| Crystal | Symmetry | Method | Remark | Formation energy referenced to the Cmc21 phases of La3AlO6 and Y3AlO6 [meV atom⁻¹] |
|---|---|---|---|---|
| Al2Y5LaO12 | Cm, #8 | RPBE | doubtful: it includes the strain energy of another functional's geometry | 10.02 |